With HSE12, we obtain for PtV$_2$ (I4/mmm) a calculated band gap of 0.0 eV.
With MS-B86bl, we obtain for Al$_4$NiCu$_3$ (P4/mmm) a volume of 13 Å³/atom.
With r²SCAN, we obtain for the (110) ZnCr$_4$V$_5$ surface (P4/mmm) (8.2 Å film) a mean distance to the nearest neighbour of 2.410 Å, a distance between the film's outermost nuclei of 6.433 Å and a shortest distance between two atoms of 2.330 Å.
With r²SCAN, we obtain for Si replacing As (SiAs) in AlGa$_7$P$_6$As$_2$ (Cmm2) (1 in 4) a lattice constant a of 7.748 Å, a lattice constant b of 7.753 Å, a lattice constant c of 11.11 Å, a mean distance from the doped site to its 4 nearest neighbours of 2.397 Å and a change in volume per atom of -0.170 %.
Calculations on Sn replacing In (SnIn) in InScLa (P4/nmm) (1 in 8) with HSE yield a density of states within about 0.4 eV of the Fermi level of 1.013 states/eV per atom.
With r²SCAN, we obtain for Sc$_2$PBi (R3m) a volume of 23 Å³/atom.
With SG4, we obtain for the (001) dicalcium silicate surface (C2/c) (8.9 Å film) (remark: doubtful: it includes the strain energy of another functional's geometry) a surface energy of 0.7 J/m2.
With HSE, we obtain for Ti replacing Ta (TiTa) in FeTaSi (Pnma) (1 in 8) a substitution energy of -0.3 eV.
Calculations on the (100) Al$_3$V$_5$ surface (I-4m2) (9.2 Å film) with WC yield a density of states within about 0.2 eV of the Fermi level of 0.943 states/eV per atom.
With r²SCAN, we obtain for Sr replacing La (SrLa) in Al$_6$CuLa$_2$Si$_4$ (R-3m) (1 in 8) a substitution energy of 0.6 eV.
With GGA-PBEsol, we obtain for the (110) PdRb$_2$F$_3$Br surface (Amm2) (9.0 Å film) (remark: doubtful: the cells may differ in a second way, such as a distortion that only some of them made, so their differences needn't come from the stated change) a surface energy of 0.2 J/m2.
With LDA, we obtain for a 2D form of germanium carbide (P2/m) (1 layer) (remark: doubtful: the gap is so narrow that the bands may be crossed or inverted) a calculated smallest direct gap of 0.922 eV.
With AM05, we obtain for Ni replacing Pt (NiPt) (next to 6 Pt and 6 Rh) in Pt$_7$Rh$_2$ (P-31m) (1 in 21) (remark: doubtful: it includes the strain energy of another functional's geometry) a substitution energy of 0.2 eV.
With GGA-PBEsol, we obtain for a neutral S-site vacancy (VS) (site 1 of 3) in SnCuGd$_3$S$_7$ (P6$_3$) (24-atom cell, from the pure elements) a formation energy of 1.4 eV.
With HSE, we obtain for SrLi$_2$PH (Cmcm) a calculated band gap of 2.2 eV.
With HSE, we obtain for the (010) ordered BaSe$_{0.5}$Te$_{0.5}$ surface (Pmmn) (10.2 Å film) a surface energy of 0.3 J/m2.
With r²SCAN+D3(BJ), we obtain for Hf replacing Sr (HfSr) (7-fold site) in CuSr (Pnma) (1 in 16) a density of states within about 0.4 eV of the Fermi level of 0.589 states/eV per atom.
Calculations on a thin film exposing the (10-10) face of Nb$_2$YB$_6$ (about 14 Å thick ({11-20} on the underlying hexagonal axes), with V for the outermost Nb) with HISS yield a density of states within about 0.2 eV of the Fermi level of 0.178 states/eV per atom.
With HSE, we obtain for a neutral Au-on-Ca antisite (AuCa) in AlAuCa (Pnma) (24-atom cell) a density of states within about 0.4 eV of the Fermi level of 0.331 states/eV per atom.
With SG4, we obtain for NiTaGe (Pnma) a density of states within about 0.4 eV of the Fermi level of 0.558 states/eV per atom.
With r²SCAN, we obtain for yttrium disulfide (P2$_1$/c) a bulk modulus of 85 GPa.
With GGA-PBEsol, we obtain for AgAsSe (Pnma) a reflectance at 589 nm of 38.76 %, an extinction coefficient at 589 nm of 1.585, a refractive index at 193 nm of 1.967 and an extinction coefficient at 193 nm of 1.783.
Calculations on Rh replacing Si (RhSi) (next to 6 Co and 3 Ti) in CoTiSi (P31m) (1 in 9) with r²SCAN yield a lattice constant a of 5.959 Å, a lattice constant c of 3.766 Å, a mean distance from the doped site to its 9 nearest neighbours of 2.462 Å and a change in volume per atom of 1.267 %.
Calculations on the (010) TiSnAg$_2$S$_4$ surface (Pmn2$_1$) (13.1 Å film) with HISS yield an electron affinity of 4.1 eV.
Calculations on Y substituting for W in D019 WIr3 (P63/mmc) (25% Y) with r²SCAN yield a density of states within about 0.4 eV of the Fermi level of 0.432 states/eV per atom.
Calculations on the (110) RhFe$_4$Ti$_5$ surface (P4/mmm) (6.2 Å film) with GGA-PBEsol yield a magnetic moment of 0.1 μB/atom.
With PBEsol+D3(BJ), we obtain for a neutral native Sb interstitial (Sb$_{i}$) in CaSb$_3$ (C2/m) (32-atom cell) a density of states within about 0.4 eV of the Fermi level of 0.315 states/eV per atom.
Calculations on a neutral Cu-site vacancy (VCu) (next to 9 Cu and 3 Rh) in Cu$_5$Rh (R32) (24-atom cell) with HSE12s yield a density of states within about 0.4 eV of the Fermi level of 0.289 states/eV per atom.
With SG4, we obtain for the (101) Al$_4$Co$_5$W surface (P4/mmm) (10.9 Å film) a work function of 3.9 eV.
With HSE, we obtain for a neutral Mg-on-La antisite in Mg6LaCu2 (P4/mmm) (72-atom cell) a density of states within about 0.4 eV of the Fermi level of 0.425 states/eV per atom.
With HSE, we obtain for Pd$_3$K$_3$Rb$_3$SiC$_5$ (P31m) (middle pair) (remark: doubtful) an interaction energy of the pair (negative for attraction) of 0.936 eV.
With r²SCAN, we obtain for the (11-20) Ti$_2$TaC$_3$ surface (P-3m1) (9.2 Å film) a surface energy of 3.9 J/m2.